At the r2SCAN level, TiTa5Nb4 (space group P4/mmm) shows a Ti 3d contribution to N(E_F) in states per eV per Ti atom of 1.17, a Ta 5d contribution to N(E_F) in states per eV per Ta atom of 1.01 and a Nb 4d contribution to N(E_F) in states per eV per Nb atom of 1.11.